Simulation summary

Formula	Symmetry	Method	Remark	Heat of formation [eV atom⁻¹]
MnCu2Al3	Cmmm	MS1	doubtful: it includes the strain energy of another functional's geometry	-0.28